First-principles data

| formula | space group | case | method | remark | result |
|---|---|---|---|---|---|
| Ni3Si | Pm-3m | off-center O on Si's site | r2SCAN + defect scattering theory | not checked against measurements | dρ_0/dc (c → 0) 34.3 μΩ cm per at.% |
| Cu | Fm-3m | Te on Cu's site | PBEsol + defect scattering theory | - | dρ_0/dc (c → 0) 7.06 μΩ cm per at.% |
| CoSi (cobalt monosilicide) | P2$_1$3, no. 198 | Ge at the Co position | r2SCAN + defect scattering theory | not checked against measurements; only the initial slope, as a whole at.% may add far less; may not be converged with the cell's size | dρ_0/dc (c → 0) 2830 μΩ cm per at.% |
| NiAl (nickel monoaluminide) | Pm$\bar{3}$m, no. 221 | Ar at the Ni position | r2SCAN + defect scattering theory | not checked against measurements | dρ_0/dc (c → 0) 14.8 μΩ cm per at.% |
| CuAl$_2$ (copper dialuminide) | I4/mcm, no. 140 | interstitial B | PBEsol + defect scattering theory | not checked against measurements | average residual resistivity per at.% over crystal directions, dilute limit 5.68 μΩ cm per at.% |
| PtSi (platinum monosilicide) | Pnma, no. 62 | Al at the Si position | PBEsol + defect scattering theory | not checked against measurements; the crystal distorts easily, so it may depend on the cell | average residual resistivity per at.% over crystal directions, dilute limit 2.54 μΩ cm per at.%; specific residual resistivity along the a axis (dilute limit) 2.31 μΩ cm per at.%; b-axis residual resistivity per atomic percent in the dilute limit 2.63 μΩ cm per at.%; out-of-plane (c-axis) residual resistivity per at.%, dilute limit 2.66 μΩ cm per at.% |
| CoSi$_2$ (cobalt disilicide) | Fm$\bar{3}$m, no. 225 | interstitial O | RPBE + defect scattering theory | not checked against measurements | dρ_0/dc (c → 0) 8.33 μΩ cm per at.% |
| AlMo$_3$ | Pm$\bar{3}$n, no. 223 | interstitial F | PBEsol + defect scattering theory | not checked against measurements | dρ_0/dc (c → 0) 24.2 μΩ cm per at.% |
| Rh$_2$Si | Pnma, no. 62 | Si vacancy | LAK + defect scattering theory | not checked against measurements | average residual resistivity per at.% over crystal directions, dilute limit 31.0 μΩ cm per at.% |
| RuSi (ruthenium monosilicide) | Pm$\bar{3}$m, no. 221 | Pt at the Si position | PBEsol + defect scattering theory | not checked against measurements; spin-orbit coupling would change it | dρ_0/dc (c → 0) 34.9 μΩ cm per at.% |
| RhAl (rhodium aluminide) | Pm$\bar{3}$m, no. 221 | interstitial N | LAK + defect scattering theory | not checked against measurements; another form has nearly the same energy | dρ_0/dc (c → 0) 40.4 μΩ cm per at.% |
| TaSi$_2$ (tantalum disilicide) | P6$_2$22, no. 180 | interstitial O | LAK + defect scattering theory | not checked against measurements | average residual resistivity per at.% over crystal directions, dilute limit 38.5 μΩ cm per at.% |
| IrSi (iridium monosilicide) | Pnma, no. 62 | Si vacancy | LAK + defect scattering theory | not checked against measurements; the crystal distorts easily, so it may depend on the cell; only the initial slope, as a whole at.% may add far less; may not be converged with the cell's size; may depend on the cell's size | average residual resistivity per at.% over crystal directions, dilute limit 302 μΩ cm per at.% |
| NiSi (nickel monosilicide) | Pnma, no. 62 | off-center N on Si's site | PBEsol + defect scattering theory | not checked against measurements | average residual resistivity per at.% over crystal directions, dilute limit 31.3 μΩ cm per at.% |
| Ni$_2$Si (dinickel silicide) | Pnma, no. 62 | Cu at the Si position | PBEsol + defect scattering theory | not checked against measurements | average residual resistivity per at.% over crystal directions, dilute limit 10.7 μΩ cm per at.% |
| RhSi | Pnma | interstitial N | LAK + defect scattering theory | not checked against measurements; only the initial slope, as a whole at.% may add far less | average residual resistivity per at.% over crystal directions, dilute limit 315 μΩ cm per at.% |